{"formula": "Y-doped polar orthorhombic HfO2 (Pca2₁) with Y on 12.5% of cation sites, compensating vacancies on 3.12% of O sites, and the dopants filling adjacent cation planes normal to b in turn", "case": "Hf28Y4O62 cell at zero stress, coherent polarization reversal via the tetragonal structure", "xc": "HSE06 on r2SCAN+rVV10 geometries", "remark": "not checked against measurements; the tetragonal structure is distorted; the reversed state isn't stable", "activation energy to reach the tetragonal phase [meV per formula unit]": 54.8}
{"formula": "Pca2₁ ZrO2 with Ge on 6.25% and Ce on 6.25% of the cation sites", "case": "zero stress, single Zr28Ge2Ce2O64 SQS, homogeneous polarization switching via the tetragonal phase", "xc": "HSE06 on r2SCAN+rVV10 geometries", "remark": "not checked against measurements; the reversed state isn't stable", "activation energy to reach the tetragonal phase [meV per formula unit]": 1.6}
{"formula": "polar o-ZrO2 with 12.5% of the cations replaced by Gd and 3.12% of the O sites left vacant as compensation", "case": "(111) film, +2% biaxial strain, Zr28Gd4O62 SQS cell, homogeneous polarization switching via the tetragonal phase", "xc": "HSE06 on r2SCAN+rVV10 geometries", "remark": "not checked against measurements; the polar phase is strongly distorted; a more distorted form of the stress-free polar phase is lower; the tetragonal structure is distorted; the reversed state isn't stable", "activation energy to reach the tetragonal phase [meV per formula unit]": 2.0}
{"formula": "polar orthorhombic (Pca21) Hf0.75Zr0.25O2 with Al on 12.5% of the cation sites and compensating vacancies on 3.12% of the O sites", "case": "stress-free, one quasi-random Hf21Zr7Al4O62 cell, uniform polarization reversal through the tetragonal structure", "xc": "r2SCAN+rVV10", "remark": "not checked against measurements; the tetragonal structure is distorted; the reversed state isn't stable", "activation energy to reach the tetragonal phase [meV per formula unit]": 13.5}